Calculations on orthorhombic BeSiAs2 in Amm2 with MS1 yield an electron band mass of 0.27 m_0.

Calculations on scheelite LuNbO4 in I41/a with HSE06 (remark: doubtful) yield an electron band mass of 2.15 m_0.

With vdW-DF, we obtain for hexagonal SrNiO3 in P63/mmc an electron band mass of 1.46 m_0.

Calculations on monoclinic barium aluminum zirconium oxide (BaAl2ZrO6) in P21/c (under 2.5 GPa pressure) with vdW-DF-C09 (remark: doubtful) yield an electron band mass of 0.87 m_0.

Calculations on triclinic C14H12Cl6Si2 in P-1 (ε_biax = +1.5% in the (001) plane) with HSE06+D3 (remark: doubtful: two programs disagree under rVV10) yield an electron band mass of 2.29 m_0.

With GLLB-SC, we obtain for cubic caesium lead bromide an electron band mass of 0.25 m_0.

Calculations on monoclinic lithium scandium niobium oxide (LiSc2NbO6) in P21/c with PBEsol yield an electron band mass of 1.31 m_0.

Calculations on tetragonal GeIn2Te4 in I-4 with WC yield an electron band mass of 0.55 m_0.

Calculations on double perovskite strontium aluminum niobate (ε_biax = -1.5% in the (001) plane) with LAK yield an electron band mass of 0.93 m_0.

With rev-vdW-DF2, we obtain for orthorhombic AsN2F5 in Immm an electron band mass of 1.49 m_0.

With TASK, we obtain for cubic aluminium nitride (AlN) in Fm-3m (-1.5% [001] uniaxial strain) an electron band mass of 0.33 m_0.

With LDA, we obtain for tetragonal carbon bisulfide (CS2) in P42/mnm (under 6 GPa pressure) an electron band mass of 0.53 m_0.

Calculations on monoclinic Zn2SSe in Cm (uniaxial [100] strain of +1%, laterally clamped) with LDA yield an electron band mass of 0.13 m_0.

Calculations on rhombohedral magnesium gallium sulfide (MgGa2S4) in R3m with PBEsol yield an electron band mass of 0.11 m_0.

Calculations on cubic K2HfPoO6 in Fm-3m with SCAN+rVV10 yield an electron band mass of 0.33 m_0.

With PBEsol, we obtain for BeCu2SiTeSe3 in P1 (remark: doubtful) an electron band mass of 0.26 m_0.